First-principles data

Calculations on the band of the rock of CH3 bonded to Al (mixed with the motion of the slab's own bonds; the higher in wavenumber of 2 such; 2 modes per cell) at the reacting site after the step Hf-O-H* + AlMe3 → Hf-O-AlMe2* + CH4 (earlier: HfCl4 binds at O-H and loses Cl as HCl, then H2O replaces the grafted group's Cl with OH, releasing HCl (three times)) on Q³ α-cristobalite SiO2(101) surface (4.9 SiOH nm⁻²) (1.6 nm² cell) with GGA-PBEsol (remark: not checked against measurements; the product may have lower forms; less sure, as it couples to atoms that were held) yield an absolute IR intensity A per cell (E-field perpendicular to the surface) of 29 km/mol.